{"compound": "Hf₂ZrAl", "space_group": "P4/mmm, #123", "method": "GGA-PBEsol", "volume [Å³/atom]": 19.9}